Calculated properties

We ran HSE06+SOC on HfGeTe in #129 and found that its thermopower of the undoped material at 300 K assuming DOS-proportional scattering is 6 uV/K and its thermopower of the undoped material at 600 K assuming DOS-proportional scattering is 11 uV/K. We ran HSE06 on Sm3TlC in Pm-3m and found that its thermopower of the undoped material at 300 K assuming DOS-proportional scattering is 9 uV/K, its thermopower of the undoped material at 600 K assuming DOS-proportional scattering is -7 uV/K and its thermopower of the undoped material at 900 K assuming DOS-proportional scattering is -26 uV/K. We ran r2SCAN+SOC on stibnite Sb2S3 in Pnma and found that its thermopower of the undoped material at 600 K assuming DOS-proportional scattering is -742 uV/K. We ran HSE06+SOC on LaTeCl in #129 and found that its thermopower of the undoped material at 600 K assuming DOS-proportional scattering is -559 uV/K and its thermopower of the undoped material at 900 K assuming DOS-proportional scattering is -431 uV/K. We ran HSE06+SOC on TiRhBi in F-43m and found that its thermopower of the undoped material at 600 K assuming DOS-proportional scattering is 886 uV/K and its thermopower of the undoped material at 900 K assuming DOS-proportional scattering is 606 uV/K. When BaYCuTeSe2 in #63 is calculated with HSE06+SOC, the thermopower of the undoped material at 600 K assuming DOS-proportional scattering is 27 uV/K. When V2MoO8 in #12 is calculated with HSE06+SOC, the thermopower of the undoped material at 600 K assuming DOS-proportional scattering is -708 uV/K and the thermopower of the undoped material at 900 K assuming DOS-proportional scattering is -471 uV/K. When PbTe2 in #205 is calculated with r2SCAN+SOC (remark: The undoped crystal's own electrons and holes change the coefficient by 10 μV/K or more up to 10¹⁹ per cm³ at 300 K, up to 10²⁰ at 600 K and up to 10²¹ at 900 K, and the second set's often at heavier doping and lower temperature too. Those values, of which some even have their sign reversed, hang on the gap, and on giving electrons and holes the same relaxation time. r2SCAN can close a real gap. HSE06 gives these bands no gap), the thermopower of the undoped material at 300 K assuming DOS-proportional scattering is 29 uV/K, the thermopower of the undoped material at 600 K assuming DOS-proportional scattering is 69 uV/K and the thermopower of the undoped material at 900 K assuming DOS-proportional scattering is 68 uV/K. We ran r2SCAN+SOC on La2Zr2O5Se2 in #139 and found that its thermopower of the undoped material at 900 K assuming DOS-proportional scattering is 451 uV/K. When BaIn2As2 in P2/m is calculated with HSE06+SOC, the thermopower of the undoped material at 300 K assuming DOS-proportional scattering is -1052 uV/K. When copper aluminum ditelluride in #6 is calculated with HSE06+SOC, the thermopower of the undoped material at 900 K assuming DOS-proportional scattering is -3 uV/K. We ran HSE06+SOC on Ba3CaBi2O9 in #164 and found that its thermopower of the undoped material at 900 K assuming DOS-proportional scattering is -706 uV/K. We ran r2SCAN+SOC on Ba2Zn2Sb2O in #194 (remark: The undoped crystal's own electrons and holes change the coefficient by 10 μV/K or more up to 10¹⁹ per cm³ at 900 K, and the second set's often at heavier doping and lower temperature too. Those values hang on the gap, and on giving electrons and holes the same relaxation time. r2SCAN usually makes a gap too narrow. HSE06 gives these bands a gap of 0.85 eV) and found that its thermopower of the undoped material at 300 K assuming DOS-proportional scattering is 945 uV/K. We ran r2SCAN+SOC on YPtGe2 in Immm (remark: The undoped crystal's own electrons and holes change the coefficient by 10 μV/K or more up to 10²¹ per cm³ at 300 K, up to 10²¹ at 600 K and up to 10²¹ at 900 K, and the second set's often at heavier doping and lower temperature too. Those values hang on the overlap, and on giving electrons and holes the same relaxation time. HSE06 gives these bands no gap) and found that its thermopower of the undoped material at 300 K assuming DOS-proportional scattering is -3 uV/K, its thermopower of the undoped material at 600 K assuming DOS-proportional scattering is 4 uV/K and its thermopower of the undoped material at 900 K assuming DOS-proportional scattering is 9 uV/K. When BaAl2Si2 in #63 is calculated with r2SCAN+SOC (remark: The undoped crystal's own electrons and holes change the coefficient by 10 μV/K or more up to 10²¹ per cm³ at 300 K, up to 10²¹ at 600 K and up to 10²¹ at 900 K, and the second set's often at heavier doping and lower temperature too. Those values, of which some even have their sign reversed, hang on the overlap, and on giving electrons and holes the same relaxation time. r2SCAN can close a real gap), the thermopower of the undoped material at 600 K assuming DOS-proportional scattering is 6 uV/K. When Na2CuP in Cmcm is calculated with HSE06+SOC, the thermopower of the undoped material at 600 K assuming DOS-proportional scattering is -859 uV/K and the thermopower of the undoped material at 900 K assuming DOS-proportional scattering is -616 uV/K. When zinc telluride in #181 is calculated with HSE06+SOC, the thermopower of the undoped material at 600 K assuming DOS-proportional scattering is -876 uV/K. We ran HSE06+SOC on Sr4SnTe5 in #139 and found that its thermopower of the undoped material at 600 K assuming DOS-proportional scattering is 49 uV/K and its thermopower of the undoped material at 900 K assuming DOS-proportional scattering is 37 uV/K. We ran r2SCAN+SOC on SrMg2Bi2 in #164 (remark: The undoped crystal's own electrons and holes change the coefficient by 10 μV/K or more up to 10¹⁸ per cm³ at 600 K and up to 10¹⁹ at 900 K, and the second set's often at heavier doping and lower temperature too. Those values hang on the gap, and on giving electrons and holes the same relaxation time. r2SCAN usually makes a gap too narrow. HSE06 gives these bands a gap of 0.50 eV) and found that its thermopower of the undoped material at 300 K assuming DOS-proportional scattering is -220 uV/K and its thermopower of the undoped material at 600 K assuming DOS-proportional scattering is 174 uV/K. We ran HSE06+SOC on AgPdRhO4 in #74 and found that its thermopower of the undoped material at 600 K assuming DOS-proportional scattering is -976 uV/K and its thermopower of the undoped material at 900 K assuming DOS-proportional scattering is -639 uV/K. When Ba2SrBN3 in #123 is calculated with HSE06+SOC, the thermopower of the undoped material at 900 K assuming DOS-proportional scattering is -976 uV/K. When C14H12CdN8S2 in #2 is calculated with r2SCAN+SOC (remark: The holes are so heavy that they may hop rather than move in bands, which the calculation assumes), the thermopower of the undoped material at 900 K assuming DOS-proportional scattering is -923 uV/K. When LiBa2Si3 in Fddd is calculated with HSE06+SOC, the thermopower of the undoped material at 900 K assuming DOS-proportional scattering is 0 uV/K. We ran r2SCAN+SOC on K5CuSb2 in #166 (remark: The undoped crystal's own electrons and holes change the coefficient by 10 μV/K or more up to 10¹⁸ per cm³ at 900 K, and the second set's often at heavier doping and lower temperature too. Those values hang on the gap, and on giving electrons and holes the same relaxation time. r2SCAN usually makes a gap too narrow. HSE06 gives these bands a gap of 1.34 eV) and found that its thermopower of the undoped material at 600 K assuming DOS-proportional scattering is -1033 uV/K.